Within PBEsol, O_i at the (101) twin boundary in NiSi (MnP structure) (0.99 solute atoms per nm²) (remark: not checked against measurements; a lower structure may exist) is found to have a minimum E_seg with respect to an equivalent bulk NiSi site (negative if bound) of -1.19 eV.
the gas-phase dissociative ionization e⁻ + Te(vinyl)Cl → TeCl⁺ + C2H3 + 2 e⁻ was studied in ωB97M-V//ωB97X-D3(BJ) (remark: not checked against measurements), where its thermodynamic threshold (T = 0 K) equals 11.46 eV.
lanthanum in place of an tantalum atom in amorphous TaN (mean over sites) was studied in r²SCAN (remark: not checked against measurements; a learned potential made the glass; other atoms move most in some hops; some hops don't start from their lowest state; sites were chosen for an easy hop of the host's atom), where its migration barrier into a neighboring Ta vacancy equals 0.10 eV.
Within ωB97X-D3(BJ), gaseous Pt(OH) (name: hydroxoplatinum) is found to have a harmonic frequency ω_1 (of 3 modes, lowest first) of 577 cm^-1, a harmonic frequency ω_2 (of 3 modes, lowest first) of 927 cm^-1 and a harmonic frequency ω_3 (of 3 modes, lowest first) of 3798 cm^-1.
K on Al's site in α-Al2O3 in R-3c (charge -2, K relaxed off the site, no free-carrier scattering, 1e20 defects/cm³) was studied in PBEsol (partly with r²SCAN force constants) + T-matrix and Boltzmann transport (remark: the same calculation in r2SCAN missed its lab check on dopants that give free carriers), where its mode-averaged phonon scattering rate at 2 THz due solely to defect-induced mass disorder equals 0.017 ns⁻¹, its mode-averaged phonon scattering rate at 3 THz due solely to defect-induced mass disorder equals 0.099 ns⁻¹, its mode-averaged phonon scattering rate at 4 THz due solely to defect-induced mass disorder equals 0.39 ns⁻¹, its mode-averaged phonon scattering rate at 6 THz due solely to defect-induced mass disorder equals 4.6 ns⁻¹, its mode-averaged phonon scattering rate at 8 THz due solely to defect-induced mass disorder equals 20 ns⁻¹ and its mode-averaged phonon scattering rate at 12 THz due solely to defect-induced mass disorder equals 15 ns⁻¹.
an isolated pair of neutral Hg and Pb atoms (lowest electronic state found, head-on collision, by centre-of-mass energy) was studied in scalar-relativistic CCSD(T) (remark: not checked against measurements), where its closest-approach distance at 300 eV equals 1.076 Å.
An O atom (neighbours Zn at 1.88 Å (which has 3 O), Zn at 1.89 Å (4 O), In at 2.04 Å (5 O); 2.84 Å from the defect) at an O vacancy (charge +1; the missing O was bonded to 4 Zn; nearest metals Zn at 1.8 Å, Zn at 2.1 Å, Zn at 2.7 Å, Zn at 2.8 Å and Ga at 3.5 Å) in amorphous indium gallium zinc oxide with an atomic ratio of In:Ga:Zn = 1:3:6 was studied in LAK on r²SCAN geometries (remark: not checked against measurements; a learned potential made the glass; this form is never the stable one in HSE06), where its Fermi contact coupling A_iso of ¹⁷O equals -46.8 MHz, its ¹⁷O hyperfine principal value (smallest in magnitude) equals -39.7 MHz, its intermediate-magnitude ¹⁷O A-tensor principal component equals -39.9 MHz and its largest-magnitude ¹⁷O A-tensor principal component equals -60.7 MHz.
An O atom (bonded to 3 In and 1 Ga; 2.91 Å from the defect) at an O vacancy (charge +2; the missing O was bonded to 2 In and 2 Zn; nearest metals In at 2.2 Å, In at 2.4 Å, Zn at 2.7 Å, Zn at 2.9 Å and Zn at 3.1 Å) in melt-quenched amorphous InGaZnO4 (quench rate 270 K/ps) was studied in r²SCAN (remark: not checked against measurements; a learned potential made the glass; without the cell's charged background, about 0.2 eV higher per unit of positive charge; with the core hole its sign may differ), where its O 1s binding energy shift in the initial-state approximation, relative to the O mean in the pristine film equals 1.03 eV and its initial-state ΔBE(O 1s) vs. the same atom without the defect equals 0.20 eV.
B2H6 adsorbed on hydrogen-terminated silicon (110) surface with one H atom on each topmost Si (1.25 nm² cell) was studied in r²SCAN+rVV10, where its d_min(B_molecule–H_surface) equals 2.90 Å.
the aqueous cleavage of the Si-H bond of Si(OH)F2-H by OH⁻ (3 further explicit waters, etchant at 1 mol/L, associative path) was studied in PBE0-D3(BJ)/SMD//B3LYP-D4 (remark: this method missed its lab check), where its largest free energy barrier at 25 °C measured from the reactants or any preceding minimum equals 63.2 kJ/mol and its log10 of the Eyring rate constant per bond (s⁻¹) at 25 °C and 1 M etchant equals 1.7.
Within optB88-vdW//r²SCAN+rVV10, the reaction Hf(NMe2)4 → Hf(NMe2)3* + NMe2* (Hf(NMe2)4 = tetrakis(dimethylamido)hafnium) at a full inhibitor layer of 1-octanethiol (bound by OctSH → C8H17S* + ½ H2; 6.1 per nm²), less one molecule per cell, on Cu (111), bare (1.48 nm² cell) (remark: not checked against measurements; a surface atom is drawn up, over an unknown barrier; from a constrained structure, not a true saddle; the inhibitors move aside, over an unknown barrier) is found to have an apparent activation energy relative to the separated reactants of 6.13 eV and an activation barrier relative to the adsorbed state of 6.95 eV.
Within r²SCAN-D4//PBE0-D3(BJ), the gas-phase reaction NiCp2 + HF → NiCpF + CpH (remark: not checked against measurements; the saddle lies below the separated products; the barrier from the reactants' complex may be much higher) is found to have a ΔH‡ (298 K), one step, relative to separated reactants of 50.1 kJ/mol.
Within HSE06 on r²SCAN geometries, an In atom (neighbours O at 2.08, 2.11, 2.13, 2.15 and 2.19 Å; nearest metal Ga at 3.14 Å; 5.27 Å from the defect) at an O vacancy (charge +1; the missing O was bonded to 2 Ga and 1 Zn; nearest metals Zn at 1.8 Å, Ga at 1.9 Å, Ga at 2.3 Å, Ga at 2.9 Å and Ga at 3.6 Å) in amorphous indium gallium zinc oxide with an atomic ratio of In:Ga:Zn = 1:2:1 (remark: not checked against measurements; a learned potential made the glass; this method's Ga and In couplings were 30 to 70% too small in two measured radicals; the isotropic part lacks core polarization; this form is never the stable one in HSE06) is found to have an isotropic part of the ¹¹⁵In hyperfine tensor of 140 MHz, an A_min(¹¹⁵In) (hyperfine principal value of smallest magnitude) of 133 MHz, a principal ¹¹⁵In hyperfine coupling constant of intermediate magnitude of 134 MHz and a ¹¹⁵In hyperfine interaction along the principal axis of strongest coupling of 152 MHz.
the gas-phase electron-impact dissociative ionization InFI2 + e⁻ → F⁺ + InI2 + 2e⁻ was studied in B2GP-PLYP-D3(BJ)//ωB97X-D3(BJ) (remark: not checked against measurements), where its thermodynamic threshold (T = 0 K) equals 21.73 eV.
a free-standing HfO2 slab (parent phase: polar orthorhombic Pca21, orientation: (110), cation layers: 8) (polar axis c, with 1 × (3 O replaced by 2 N) on each face per 36 Å² cell) was studied in one-shot HSE06 on r²SCAN+rVV10 orbitals and geometries (remark: this method missed its lab check; the k-mesh can miss a band edge), where its mean bulk-based ionization potential (IP) of the top and bottom surfaces equals 6.87 eV.
an antipolar o-Hf0.5Zr0.5O2 (100) film (Pbca, freestanding, 4 cation layers thick) (indexed on a 10.0 × 5.2 × 5.1 Å cell, Hf and Zr in alternate planes, bare) was studied in r²SCAN+rVV10 (remark: the same calculation in HSE06 missed its lab check; the k-mesh can miss a band edge), where its mean bulk-based ionization potential (IP) of the top and bottom surfaces equals 7.83 eV.
Within LDA, Gd-substituted wurtzite GaN (33.3% cation-site substitution) ((0001) film at 0% biaxial strain, one quasi-random Ga32Gd16N48 cell) (remark: the same calculation in r2SCAN+rVV10 missed its lab check) is found to have a high-frequency dielectric constant perpendicular to the c axis of 6.75 and a high-frequency dielectric constant parallel to the c axis of 6.77.
Within optB88-vdW//rev-vdW-DF2, CH3OH adsorbed on the Ir (211) facet (remark: the same calculation in rev-vdW-DF2 missed its lab check on binding energies) is found to have a ΔG_ads (harmonic approximation, 200 °C, 10 Pa) of 0.26 eV, a ΔG_ads (harmonic approximation, 300 °C, 10 Pa) of 0.49 eV and a ΔG_ads (harmonic approximation, 400 °C, 10 Pa) of 0.72 eV.
Within r²SCAN, Ta_Sn–Al_Sn in rutile SnO2 (charge 0, atom: O with 1 Ta at 1.95 Å, 1 Al at 2.08 Å and 1 Sn at 2.10 Å, 1.9 Å from the defect) is found to have a ground-state Bader charge of O of -1.30 e and a Δq_Bader(O) relative to the pristine bulk of -0.01 e.
Intact adsorbed H2O2 on dehydrated amorphous SiO2 with strained, exposed Si sites and 1.4 free OH/nm² (coverage 0.69 per nm²) was studied in r²SCAN on r²SCAN+rVV10 geometries (remark: one small patch, and a learned potential made the glass; the surface is metastable, as it has a lower form), where its ΔE_vac relative to the adsorbate-free surface equals -0.10 eV.
gaseous Fe(CO) (name: carbonyliron) was studied in CCSD(T)//ωB97X-D3(BJ) (remark: a ground state's spin is unsure; the neutral has a lower form), where its ionization energy (adiabatic) equals 6.70 eV.
Within PBE0-D3(BJ), gaseous IrCp(CO)(PMe3) is found to have a shortest center-to-ligand Ir-C distance of 1.814 Å, a r_max(Ir–C), central atom to ligand of 2.291 Å, an interatomic distance between the central iridium atom and the phosphorus atom of the ligand of 2.219 Å, a q_IAO of the central Ir of 0.39 e and a Bader charge of the central Ir atom of 0.22 e.
Within HSE06, Fe_Ga in corundum-type Ga2O3 (neutral, 5 unpaired electrons) is found to have an iron–oxygen distance for the 3 closest oxygen neighbors of 1.94 Å, a longitudinal force constant Φ_L(Fe–O) for the 3 O atoms nearest to Fe of 6.4 eV/Å², a Fe–O distance (4th to 6th nearest O atoms) of 2.10 Å and a Fe–O stretching force constant for the 4th to 6th nearest O atoms of 1.6 eV/Å².
Within ωB97M-V//ωB97X-D3(BJ), the gas-phase DEA channel Ti(SH)3 + e⁻ → Ti(SH)2⁻ + SH (remark: not checked against measurements; a ground state's spin is unsure) is found to have a thermodynamic threshold (T = 0 K) of 1.89 eV.